Computed values

| Compound | Symmetry | Case | Theory | Remark | Result | expt. |
|---|---|---|---|---|---|---|
| Mn4VO5 | I4/m, #87 | start: HSE06 | DFT (HSE06) | - | bandgap of the HSE06 calculation used as input to G0W0 1.85 eV | - |
| FePSe | P21/c | - | r2SCAN meta-GGA | - | ρ 6.31 g/cm3; energy above the convex hull of competing phases 3 meV atom⁻¹; cohesive energy 3.91 eV/atom | density = 6.2 g/cm³ (arsenopyrite type, 298 K, X-ray density) |
| Ba3YInSb4 | P2_1/c, #14 | - | r2SCAN meta-GGA | - | magnetic moment 0.00 Bohr magnetons per atom | - |
| Ba2Cl3F13 | P1, #1 | - | r2SCAN meta-GGA | - | mean atomic volume 18.6 Å³/atom | - |
| Ba3HfO5 | P4/mmm, #123 | - | r2SCAN meta-GGA | - | ρ 6.88 g/cm3; energy above the convex hull of competing phases 25 meV atom⁻¹; cohesive energy 6.21 eV/atom | - |
| GdCu3O3 | P6_3/mmc, #194 | - | r2SCAN meta-GGA | - | largest local moment 6.85 μB; magnetic polarization J 0.08 T; abs(P(E_F)) 22 %; magnetic energy difference ΔE = E_other − E_FM (lowest-energy other order) -13 meV per magnetic atom | - |
| Ta4Nb2MnFe6H3 | R32 | - | r2SCAN meta-GGA | the magnetic order is undecided | largest local moment 3.01 μB; magnetic polarization J 0.12 T; abs(P(E_F)) 11 %; magnetic energy difference ΔE = E_other − E_FM (lowest-energy other order) -48 meV per magnetic atom | - |
| Zn2SnSb2Te | P3m1, #156 | - | HSE06 with spin-orbit coupling | - | HSE06+SOC band gap 0.00 eV; E_inv (HSE06, negative for inverted bands) -0.31 eV | - |
| W5N8 | R32, #155 | - | the learned potential PET-MAD, at its own relaxed structure and not DFT's | - | equilibrium volume predicted by a machine-learned interatomic potential 13.25 Å³/atom; formation energy from a machine learning potential at its own optimized geometries -0.033 eV/atom; formation energy with respect to competing phases, with relaxations and energies from the same ML interatomic potential 437 meV atom⁻¹ | - |
| CoZnB | Cmcm, #63 | - | r2SCAN meta-GGA | the magnetic order is undecided | largest local moment 0.80 μB; magnetic polarization J 0.00 T; abs(P(E_F)) 0.00 %; magnetic energy difference ΔE = E_other − E_FM (lowest-energy other order) -1 meV per magnetic atom | - |
| double perovskite Cs2NaEuF6 | - | - | the free ion's multiplets | - | effective paramagnetic moment μ_eff of the isolated f-electron ion at room temperature 3.1 μB | - |
| CaIn2Te4 | P4/nbm | - | r2SCAN meta-GGA | - | modulus of rigidity 12 GPa; modulus of elasticity in tension 30 GPa | - |
| Pd7Te | Fm-3m, #225 | - | r2SCAN meta-GGA | - | formation energy from the elements -0.12 eV/atom | - |
| Na3BI6 | C2/m, #12 | (110) face | r2SCAN meta-GGA | - | E_surf 0.09 J/m² | - |
| VRe | Pm-3m | - | r2SCAN meta-GGA | - | ρ 14.28 g/cm3; energy above the convex hull of competing phases -61 meV atom⁻¹; cohesive energy 6.55 eV/atom; N(E_F) 0.43 per eV per atom | - |
| Sr2MgAlN3 | P2_12_12_1, #19 | - | r2SCAN meta-GGA | - | mean atomic volume 14.8 Å³/atom | - |